First-principles data

Crystal & Symmetry & System & Functional & Remark & ²⁷Al Fermi contact coupling A$_{iso}$ [MHz] & ²⁷Al anisotropic hyperfine constant b (A∥ = a + 2b) [MHz] \\
\hline
alpha-Al2O3 & R-3c & Nb on Al's site, charge -1, spin 3/2, about C3 symmetry, nucleus: Al with 6 O at 1.87 to 1.98 Å, 2.68 Å from the atom with the most spin & r²SCAN on HSE06 geometries & the isotropic part lacks core polarization & -3.13 & 1.03 \\
wurtzite AlN & P63mc & Y on Al's site next to a vacancy of N, charge -2, spin 1/2, about Cs symmetry, nucleus: Al with 4 N at 1.86 to 1.90 Å, 5.3 Å from the atom with the most spin, mean of 2 alike & DD-PBE0 on HSE06 geometries & the isotropic part lacks core polarization & 36.4 & 2.14 \\